First-principles data

When Ca2MoO4 (Pbam) is calculated with HSE06 hybrid DFT, the volume is 12.6 Å^3/atom.
When LiSbF6 (R-3) is calculated with optB86b-vdW, the volume is 12.8 Å^3/atom.
When Sr2Ti3O8 (Pmmn) is calculated with r2SCAN meta-GGA, the volume is 11.9 Å^3/atom.
When CrThN2 (Pmmn) is calculated with r2SCAN meta-GGA, the volume is 13.2 Å^3/atom.
When AgCuInGaTe4 (I-4) is calculated with r2SCAN+rVV10, the volume is 30.0 Å^3/atom.
When Cr4SiS8 (F-43m) is calculated with r2SCAN meta-GGA, the volume is 18.1 Å^3/atom.
When Fe13Ge2 (P-1) is calculated with r2SCAN meta-GGA, the volume is 11.9 Å^3/atom.
We ran r2SCAN meta-GGA on Sr4Ir3C5 (C2/m) and found that its volume is 19.1 Å^3/atom.
We ran r2SCAN meta-GGA on Sr3Nb2O8 (R-3m) and found that its volume is 15.7 Å^3/atom.
We ran r2SCAN meta-GGA on Zn2SnGeAs4 (I-4) and found that its volume is 23.9 Å^3/atom.
We ran r2SCAN meta-GGA on ZnSnSbAs (Cc) and found that its volume is 28.3 Å^3/atom.
When Cs2ZnSnTe4 (I-42m) is calculated with HSE06 hybrid DFT, the volume is 39.7 Å^3/atom.
When NdTmTe3 (Pnma) is calculated with r2SCAN+rVV10, the volume is 31.5 Å^3/atom.
When ZnGaPS (R3m) is calculated with HSE06+D3, the volume is 19.5 Å^3/atom.
When Pb4Zr3TiO12 (P1) is calculated with r2SCAN meta-GGA, the volume is 14.0 Å^3/atom.
When Cu2HgO4 (I41/a) is calculated with r2SCAN meta-GGA, the volume is 11.1 Å^3/atom.